Computed values

| crystal | space group | case | theory | atomic volume [Å3/atom] |
|---|---|---|---|---|
| Sc2C (scandium carbide) | P-3m1, no. 164 | -1.5% biaxial strain in the (0001) plane | rVV10 | 18 |
| intermetallic ZrTaMo4 | Cmmm, no. 65 | - | EAM (force field) | 17 |
| CePtPO | P4/nmm, no. 129 | - | SevenNet-0 (machine-learned potential) | 17 |
| intermetallic MnCr6Al6 | Immm, no. 71 | - | PBEsol | 14 |